Simulation summary

With r2SCAN, we obtain for the Ti-S complex formed by replacing two Ru atoms with one Ti and one S in hexagonal ruthenium metal in P6₃/mmc (cell with 96 lattice sites, actual separation 3.26 Å, nominal site separation 3.79 Å, 4 mutual host neighbours) (remark: this method missed its lab check on indium's pairs in Cu and Ag; may not be converged with the k-mesh) an E_b (positive if bound) of 0.031 eV.